DFT results

KLiPuCl5 [C2/c] | r²SCAN+U | site moments (Pu) 4.72 μB